| Compound | Symmetry | Case | Theory | Remark | Result |
|---|---|---|---|---|---|
| bare Ir(111) | - | C atom (bonded to H, 2 C and Ir; one of 5 alike) of intact adsorbed (1,5-cyclooctadiene)(ethylcyclopentadienyl)iridium, coverage 0.63 per nm² | r²SCAN+rVV10 | partly dissociated, with a bond stretched by over 18% | bond length C-H 1.11 Å; bond length C-C 1.45 Å; bond length C-Ir 2.16 Å; height above the adsorbate-free surface's top heavy atom 2.9 Å |
| reaction SiH₂I₂* → SiHI₂* + H* on Ni-terminated δ-Ni₂Si(100) (axes b < a < c) precovered with 2.9 PF₃ per nm² | - | simulation cell of 1.05 nm² in the surface plane | rev-vdW-DF2 | the layer rearranges into a higher form than its reference, and a lower one may exist | Si-H distance in the transition state (breaking bond) 1.97 Å; magnitude of the transition state's imaginary frequency (rigid slab) 302 cm-1; net Bader charge on the adsorbate in the transition state 0.13 e; zero-point correction to the forward barrier -0.07 eV |
| monoclinic HfO₂(001)/amorphous SiO₂ stack | - | Hf atom (bonded to 5 O at 1.95 to 2.12 Å; 2.1 Å from the defect's centre; 1.7 Å into the monoclinic HfO2 from the interface) at an O vacancy (charge +2; 3.5 Å into the monoclinic HfO2 from the interface) in a stack | r²SCAN ΔSCF on HSE06 geometries | atoms' shifts narrowly missed their lab check; one small model of the interface; atoms move off their sites; the defect has rebonded away from its first site; the frozen core made Hf's shifts 21% too large in test molecules | core-level Hf 4f binding-energy shift (relative to the same atom without the defect) 1.41 eV |
| (001)-oriented Si₀.₂₅Ge₀.₇₅ (2×1 surface, H-capped apart from the active site) | - | band of the antisymmetric B-H stretch of BH2 bonded to two Si (one mode per cell) at the reacting site after the step B2H6(g) → BH3* + BH3(g) (at the two atoms of one dimer (bare Si and bare Si)), lateral cell size 2.5 nm² | r²SCAN+rVV10 | the product may have lower forms | harmonic wavenumber 2598 cm-1; anharmonic wavenumber (Morse estimate) 2495 cm-1; harmonic wavenumber with D in place of H 1943 cm-1 |
| the aqueous oxidation of the Si-Ge bond of SiH2(OH)-GeH3 (a cluster model of SiGe) by H2SO5 | - | 3 further explicit waters, etchant at 1 mol/L, its parts already together, multistep oxidation | PBE0-D3(BJ)/SMD//B3LYP-D4 | this method missed its lab check | Gibbs energy of the reactant complex relative to the separated reactants (25 °C) 13.2 kJ/mol; Gibbs energy of the intermediate relative to the separated reactants (adduct, 25 °C) 40.0 kJ/mol; Gibbs energy of the second transition state relative to the separated reactants (Si-O forms, Ge-O forms, Si-Ge breaks, O-O breaks and H transfer, 25 °C) 76.9 kJ/mol; Gibbs energy of the product complex relative to the separated reactants (25 °C) -444.0 kJ/mol |
| amorphous In-Ga-Zn oxide (In:Ga:Zn = 5:1:6) | - | In atom (bonded to 5 O; 2.61 Å from the defect) at interstitial H (charge +1; as a hydroxyl; nearest metals Zn at 2.2 Å, In at 2.5 Å, Zn at 2.5 Å, In at 2.5 Å and In at 2.6 Å) | LAK on r²SCAN geometries | such values missed their lab check, which had only other elements; a learned potential made the glass; the sign means little, as η is near 1 | quadrupole coupling C_Q of ¹¹⁵In -176 MHz |
| TiF4 adsorbed on Al-terminated γ-TiAl(110) precovered with 8.8 H per nm² | - | 1.37 nm² cell | optB88-vdW//rev-vdW-DF2 | the same calculation in rev-vdW-DF2 missed its lab check on clean surfaces | adsorption energy (negative if bound) -2.88 eV; change in adsorption energy from the clean surface (positive if weaker) -0.22 eV |
| NF3 adsorbed on fluorinated rutile SnO2(110), with 4.7 terminal F and 4.7 bridging F per nm² | - | coverage 0.78 per nm², intact | ωB97M-V//r²SCAN+rVV10 | not checked against measurements; depends on the slab's thickness | adsorption energy (negative if bound) -0.22 eV |
| clean Ge(111)-2×2 with adatoms | - | reaction Sb(CH3)3(g) → Sb(CH3)2* + CH3* (dissociative adsorption; Sb(CH3)2 goes to the Ge adatom and CH3 to the Ge rest atom) at an adatom and the nearest rest atom (bare Ge and bare Ge), 1.66 nm² cell | r²SCAN+rVV10 | its electronic state is in doubt | Sb-Ge distance at the transition state (a bond that the reaction forms) 4.79 Å; C-Ge distance at the transition state (a bond that the reaction forms) 2.16 Å; Sb-C distance at the transition state (a bond that the reaction breaks) 2.54 Å; lower bound on the transition state's imaginary frequency 305 cm-1 |
| HNMe2 adsorbed on GaN(10-10), with one NH2 on each top Ga and one H on each top N | - | adsorbed as the whole molecule, 1.01 per square nanometre | RPBE-D3//r²SCAN+rVV10 | not checked against measurements | adsorption energy (negative if bound) -0.54 eV |
| reactant complex of the gas-phase abstraction Cu(P(CH3)3)(acac) + OH → Cu(P(CH2)(CH3)2)(acac) + H2O | - | doublet; acac: acetylacetonate | r²SCAN-D4//ωB97X-D3(BJ) | not checked against measurements | enthalpy at 298 K relative to the separated reactants -206.3 kJ/mol |
| amorphous InGaZnO_x (In/Ga/Zn molar ratio 1/4/1) | - | Ga atom (bonded to 5 O; to 4 O without the defect; 3.70 Å from the defect) at an O vacancy (charge 0; the missing O was bonded to 3 Ga; nearest metals Ga at 1.5 Å, Ga at 1.6 Å, Ga at 2.6 Å, Ga at 3.5 Å and Zn at 3.5 Å) | r2SCAN | such values missed their lab check; a learned potential made the glass | quadrupole coupling C_Q of ⁷¹Ga -31.9 MHz; field-gradient asymmetry η 0.25 |
| α-quartz SiO2(0001) with 9.7 geminal silanols per nm² | - | ordered monolayer of the aminosilane C10H12F5NSi (O-H* + R-SiMe2(NMe2) → O-SiMe2R* + HNMe2, R = pentafluorophenyl), 2.44 molecules per nm², 2 per cell | rev-vdW-DF2 | this kind of calculation missed its lab check | monolayer thickness (from the uncoated surface's top atom to the molecules', not counting H) 6.5 Å |
| thermally activated (plasma-free) ALD of HfN on HfN(100) exposing both Hf and N, half-cycles in the order HfF₄, NH₃ | - | doses: 10 Pa for 2 s then 100 Pa for 10 s, with 5 s purges | a mean-field microkinetic model on RPBE//rev-vdW-DF2 (worse than guessing on published processes) | this model missed its lab check; the model lacks some of a nitride's states, so a lack of growth may be false; saturation is unsure, as dense layers rebuild the surface; no growth of HfN; that may be false, as this functional puts deposition too far uphill | net Hf growth per cycle (100 °C) 0.00 atoms/nm²; net N growth per cycle (100 °C) 0.00 atoms/nm²; net Hf growth per cycle (200 °C) 0.00 atoms/nm²; net N growth per cycle (200 °C) 0.00 atoms/nm²; net Hf growth per cycle (300 °C) 0.00 atoms/nm²; net N growth per cycle (300 °C) 0.00 atoms/nm² |
| zinc blende Al0.67Sc0.33N with Mg on 4.17% of the cation sites and Ti on 4.17% of the cation sites | - | stress-free, one quasi-random Al28Sc16Ti2Mg2N48 cell | r²SCAN+rVV10 | - | mean Bader charge of Al 2.48 e; mean Bader charge of Sc 1.86 e; mean Bader charge of Mg 1.69 e; mean Bader charge of Ti 2.02 e; mean Bader charge of N -2.22 e |
| gold | No. 225 | Sc impurity | r2SCAN | this method missed its lab check on differences between solutes | equilibrium activation energy of diffusion by vacancies, from its most stable site 1.31 eV |